Computed values

Crystal & Symmetry & Functional & Result \\
\hline
monoclinic LaAu2Al3 & No. 12 & r²SCAN & Drude plasma frequency calculated with r2SCAN 3.66 eV; r2SCAN square-wire resistivity ρ (w = 8 nm, T = 300 K) 25.0 uOhm cm; ρph(77 K) from Ziman's formula with r2SCAN 5.09 uOhm cm; Drude relaxation time at 300 K (r2SCAN) 12.5 fs; r2SCAN phonon-limited TCR at 300 K 0.361 % per K; resistivity anisotropy ρ_max/ρ_min (r2SCAN) 3.77 \\
orthorhombic Pr2Ir3Al9 & No. 63 & r²SCAN & Drude plasma frequency calculated with r2SCAN 3.19 eV; r2SCAN square-wire resistivity ρ (w = 8 nm, T = 300 K) 47.3 uOhm cm; Ziman resistivity ρe-ph at T = 77 K 4.93 uOhm cm; Drude relaxation time at 300 K (r2SCAN) 12.9 fs; r2SCAN phonon-limited TCR at 300 K 0.382 % per K; resistivity anisotropy ρ_max/ρ_min (r2SCAN) 2.55 \\
Sn5Se6 & C2/m & the bands' velocities (r2SCAN, with PBEsol's spin-orbit correction) & Drude plasma frequency calculated with r2SCAN 2.66 eV \\
hexagonal Ti2Ge & No. 189 & r²SCAN & Drude plasma frequency calculated with r2SCAN 2.66 eV; r2SCAN square-wire resistivity ρ (w = 8 nm, T = 300 K) 22.1 uOhm cm; ρph(77 K) from Ziman's formula with r2SCAN 3.72 uOhm cm; Drude relaxation time at 300 K (r2SCAN) 19.3 fs; r2SCAN phonon-limited TCR at 300 K 0.391 % per K; resistivity anisotropy ρ_max/ρ_min (r2SCAN) 5.67 \\
tetragonal Y2RuGa4Ge2 & No. 139 & r²SCAN & Drude plasma frequency calculated with r2SCAN 3.78 eV; r2SCAN square-wire resistivity ρ (w = 8 nm, T = 300 K) 55.9 uOhm cm; ρph(77 K) from Ziman's formula with r2SCAN 7.57 uOhm cm; Drude relaxation time at 300 K (r2SCAN) 7.7 fs; phonon-limited temperature coefficient of resistivity α (300 K) 0.356 % per K; resistivity anisotropy ρ_max/ρ_min (r2SCAN) 1.67 \\
orthorhombic BaCu2Al3 & No. 63 & r²SCAN & Drude plasma frequency calculated with r2SCAN 3.06 eV; r2SCAN square-wire resistivity ρ (w = 8 nm, T = 300 K) 39.4 uOhm cm; ρph(77 K) from Ziman's formula with r2SCAN 3.15 uOhm cm; electron momentum relaxation time at 300 K (Drude model) 24.6 fs; r2SCAN phonon-limited TCR at 300 K 0.372 % per K; resistivity anisotropy ρ_max/ρ_min (r2SCAN) 3.51 \\
mitrofanovite Pt3Te4 & No. 166 & the bands' velocities (r2SCAN, with PBEsol's spin-orbit correction) & Drude plasma frequency calculated with r2SCAN 3.77 eV \\
orthorhombic SrMg5Sn2 & No. 71 & r²SCAN & Drude plasma frequency calculated with r2SCAN 2.58 eV; r2SCAN square-wire resistivity ρ (w = 8 nm, T = 300 K) 75.7 uOhm cm; ρph(77 K) from Ziman's formula with r2SCAN 8.91 uOhm cm; Drude relaxation time at 300 K (r2SCAN) 13.6 fs; phonon-limited temperature coefficient of resistivity α (300 K) 0.360 % per K; resistivity anisotropy ρ_max/ρ_min (r2SCAN) 1.58 \\
cubic NaAc3Se4 & No. 221 & the bands' velocities (r2SCAN, with PBEsol's spin-orbit correction) & Drude plasma frequency calculated with r2SCAN 4.11 eV \\
monoclinic Nb2Te2Se & No. 12 & r²SCAN & Drude plasma frequency calculated with r2SCAN 1.54 eV; r2SCAN square-wire resistivity ρ (w = 8 nm, T = 300 K) 159.7 uOhm cm; ρph(77 K) from Ziman's formula with r2SCAN 31.22 uOhm cm; electron momentum relaxation time at 300 K (Drude model) 12.18 fs; r2SCAN phonon-limited TCR at 300 K 0.353 % per K; resistivity anisotropy ρ_max/ρ_min (r2SCAN) 6.05 \\
Zr2PbN & P63/mmc & r²SCAN & Drude plasma frequency calculated with r2SCAN 5.55 eV; r2SCAN square-wire resistivity ρ (w = 8 nm, T = 300 K) 25.7 uOhm cm; ρph(77 K) from Ziman's formula with r2SCAN 2.88 uOhm cm; Drude relaxation time at 300 K (r2SCAN) 7.8 fs; phonon-limited temperature coefficient of resistivity α (300 K) 0.386 % per K; resistivity anisotropy ρ_max/ρ_min (r2SCAN) 2.26 \\
tetragonal BaPd2SnAs & No. 139 & r²SCAN & Drude plasma frequency calculated with r2SCAN 4.36 eV; r2SCAN square-wire resistivity ρ (w = 8 nm, T = 300 K) 34.8 uOhm cm; ρph(77 K) from Ziman's formula with r2SCAN 4.68 uOhm cm; Drude relaxation time at 300 K (r2SCAN) 10.7 fs; phonon-limited temperature coefficient of resistivity α (300 K) 0.348 % per K; resistivity anisotropy ρ_max/ρ_min (r2SCAN) 2.59 \\
rhombohedral Sc2BiSe & No. 166 & r²SCAN & Drude plasma frequency calculated with r2SCAN 3.64 eV; r2SCAN square-wire resistivity ρ (w = 8 nm, T = 300 K) 57.8 uOhm cm; ρph(77 K) from Ziman's formula with r2SCAN 7.29 uOhm cm; Drude relaxation time at 300 K (r2SCAN) 8.1 fs; r2SCAN phonon-limited TCR at 300 K 0.359 % per K; maximum-to-minimum directional resistivity ratio 1.69 \\
orthorhombic Sc3Cu4Si4 & No. 71 & r²SCAN & Drude plasma frequency calculated with r2SCAN 3.17 eV; r2SCAN square-wire resistivity ρ (w = 8 nm, T = 300 K) 31.8 uOhm cm; ρph(77 K) from Ziman's formula with r2SCAN 1.90 uOhm cm; Drude relaxation time at 300 K (r2SCAN) 29.3 fs; r2SCAN phonon-limited TCR at 300 K 0.391 % per K; maximum-to-minimum directional resistivity ratio 2.47 \\
monoclinic Th5Rh2 & No. 15 & r²SCAN & Drude plasma frequency calculated with r2SCAN 2.77 eV; r2SCAN square-wire resistivity ρ (w = 8 nm, T = 300 K) 128.9 uOhm cm; ρph(77 K) from Ziman's formula with r2SCAN 30.05 uOhm cm; Drude relaxation time at 300 K (r2SCAN) 4.8 fs; r2SCAN phonon-limited TCR at 300 K 0.340 % per K; resistivity anisotropy ρ_max/ρ_min (r2SCAN) 1.39 \\
tetragonal AgSn4Se5 & No. 87 & the bands' velocities (r2SCAN, with PBEsol's spin-orbit correction) & Drude plasma frequency calculated with r2SCAN 3.21 eV \\
orthorhombic Fe3Al2Si4 & No. 63 & r²SCAN & Drude plasma frequency calculated with r2SCAN 3.20 eV; r2SCAN square-wire resistivity ρ (w = 8 nm, T = 300 K) 9.7 uOhm cm; ρph(77 K) from Ziman's formula with r2SCAN 1.63 uOhm cm; Drude relaxation time at 300 K (r2SCAN) 26.0 fs; r2SCAN phonon-limited TCR at 300 K 0.407 % per K; maximum-to-minimum directional resistivity ratio 31.43 \\
rhombohedral ZrNbC2 & No. 166 & r²SCAN & Drude plasma frequency calculated with r2SCAN 5.69 eV; r2SCAN square-wire resistivity ρ (w = 8 nm, T = 300 K) 35.0 uOhm cm; ρph(77 K) from Ziman's formula with r2SCAN 2.10 uOhm cm; Drude relaxation time at 300 K (r2SCAN) 6.6 fs; r2SCAN phonon-limited TCR at 300 K 0.449 % per K; resistivity anisotropy ρ_max/ρ_min (r2SCAN) 1.19 \\
cubic Ti3TaC4 & No. 221 & the bands' velocities (r2SCAN, with PBEsol's spin-orbit correction) & Drude plasma frequency calculated with r2SCAN 5.19 eV \\
hexagonal SrZn5 & No. 191 & r²SCAN & Drude plasma frequency calculated with r2SCAN 6.05 eV; r2SCAN square-wire resistivity ρ (w = 8 nm, T = 300 K) 18.6 uOhm cm; ρph(77 K) from Ziman's formula with r2SCAN 2.89 uOhm cm; Drude relaxation time at 300 K (r2SCAN) 8.8 fs; r2SCAN phonon-limited TCR at 300 K 0.349 % per K; resistivity anisotropy ρ_max/ρ_min (r2SCAN) 1.62 \\
orthorhombic MgCuAl2 & No. 63 & r²SCAN & Drude plasma frequency calculated with r2SCAN 6.54 eV; r2SCAN square-wire resistivity ρ (w = 8 nm, T = 300 K) 15.0 uOhm cm; ρph(77 K) from Ziman's formula with r2SCAN 0.65 uOhm cm; Drude relaxation time at 300 K (r2SCAN) 18.2 fs; r2SCAN phonon-limited TCR at 300 K 0.395 % per K; maximum-to-minimum directional resistivity ratio 1.69 \\
Ti4ZnN2 & Cmcm & r²SCAN & Drude plasma frequency calculated with r2SCAN 3.05 eV; r2SCAN square-wire resistivity ρ (w = 8 nm, T = 300 K) 28.1 uOhm cm; ρph(77 K) from Ziman's formula with r2SCAN 2.44 uOhm cm; Drude relaxation time at 300 K (r2SCAN) 17.6 fs; r2SCAN phonon-limited TCR at 300 K 0.425 % per K; maximum-to-minimum directional resistivity ratio 3.35 \\
tetragonal Ba3LaAu4 & No. 123 & the bands' velocities (r2SCAN, with PBEsol's spin-orbit correction) & Drude plasma frequency calculated with r2SCAN 3.81 eV \\
monoclinic Zr5TaN6 & No. 12 & r²SCAN & Drude plasma frequency calculated with r2SCAN 8.09 eV; r2SCAN square-wire resistivity ρ (w = 8 nm, T = 300 K) 35.6 uOhm cm; ρph(77 K) from Ziman's formula with r2SCAN 4.21 uOhm cm; Drude relaxation time at 300 K (r2SCAN) 2.7 fs; r2SCAN phonon-limited TCR at 300 K 0.386 % per K; resistivity anisotropy ρ_max/ρ_min (r2SCAN) 1.03 \\